MoCl₅ adsorbed on CO-precovered Mo(110) with 10.7 CO per nm², 1.12 nm² cell; optB88-vdW//rev-vdW-DF2 (remark: the same calculation in rev-vdW-DF2 missed its lab check on clean surfaces; an adsorbed state may be short-lived; only a state on top of the layer, and a chemisorbed one may have been missed; it may split as it lands); adsorption energy (negative if bound): -0.54 eV
ZB InAs, iron-on-indium substitution, neutral, 5 unpaired electrons; PBEsol (partly with r2SCAN force constants) + T-matrix (remark: not checked against measurements; leaves out scattering by the defect's spin or reorientation; the host's gap nearly or wholly closes in this functional); lowest resonant phonon-scattering frequency (sharp or broad, from the scattering phase shifts): 1.8 THz
hydroxylated (111) facet of bixbyite-structured Y₂O₃ with 3.1 bridged OH groups/nm², band of the skeletal bend at Mo bonded to Cl and three O (mixed with the skeletal bend at Y bonded to six O; Y-O stretch of O bonded to Mo and Y; 2 modes per cell) at the reacting site after the step O-H* + MoO2Cl2 → O-MoO2Cl* + HCl, 1.9 nm² cell; r2SCAN+rVV10 (remark: not checked against measurements; the product may have lower forms); infrared intensity (per cell, field normal to the surface): 1.1 km/mol
pristine Ir(111) slab, band of the antisymmetric N-C stretch of CH3 bonded to N (mixed with the rock of CH3 bonded to N; the lower in wavenumber of 2 such; 3 modes per cell) at the reacting site after the step Hf(NMe2)4 → Hf(NMe2)3* + NMe2*, 1.0 nm² cell; r2SCAN+rVV10 (remark: the product may have lower forms); mean length of the stretching bonds: 1.467 Å; Cartesian force constant between the bond's two atoms (along the bond): 17.9 eV/Å²; share of the named motion in the band: 48 %